- SnPbCd2Br4I4 [P-1], +0.75% equibiaxial strain in (100): r2SCAN+rVV10+SOC calculated lowest direct bandgap 2.436 eV
- HgRu2P [Cmcm]: MACE-MPA-0 (machine-learned potential) (remark: doubtful: it relaxed to a cell whose proportions differ from the given one's by over 8%) VRH shear modulus G 32.10 GPa, polycrystalline Young's modulus (Hill) 89.43 GPa, VRH Poisson's ratio 0.393, longitudinal wave velocity of the polycrystalline aggregate 3.969 km/s, transverse elastic wave velocity in the polycrystal 1.666 km/s, elastic-constant Debye temperature TD 224.7 K
- PbZrTi2O7 [P21/m], on the lattice of PbHf2ZrO7: HSE calculated electronic band gap 3.9 eV
- V4FeSe4 [I4/m]: GGA-PBEsol volume 16 Å^3/atom